Simulation summary

## symmetric [1-10] tilt boundary Σ19 (116) with O solute in its core in body-centred cubic W, number of solute atoms per unit GB area = 1.62 nm⁻²
RPBE results
remark: the same calculation in r2SCAN missed its lab check
segregation energy at the most stable site, relative to the most stable site in bulk W (negative = bound): -3.33 eV